First-principles data

KScO2 (P63/mmc), at 10 GPa; PET-OMat-S (machine-learned potential); shear modulus (Hill average): 75.46 GPa; Young's modulus (Hill average): 191.6 GPa; elastic constant C11: 264.8 GPa; elastic constant C12: 92.66 GPa; elastic constant C13: 72.86 GPa; elastic constant C33: 244.2 GPa